With DFT-LDA, we obtain for YCoTeSe [P3m1] an energy of formation of -0.90 eV/atom.

Calculations on BiSb [R3m] with r2SCAN+rVV10 (remark: doubtful: it includes the strain energy of another functional's geometry) yield an energy of formation of -0.01 eV/atom.

Calculations on In4SeS3 [No. 156] with PBE+D3(BJ) yield an energy of formation of -0.55 eV/atom.

Calculations on Fe5Ni3 [No. 65] with LAK (remark: doubtful: it includes the strain energy of another functional's geometry) yield an energy of formation of -0.03 eV/atom.